Simulation summary

Compound  Space group  System  Method  Cell volume per atom [Å3/atom]
rhombohedral ordered GeS0.5Te0.5  R3m  +0.75% biaxial strain in the (0001) plane  DFT (PBEsol)  22.6
trigonal Ir3Si2  P-3m1  -1% biaxial strain in the (0001) plane  vdW-DF3-opt1  14.2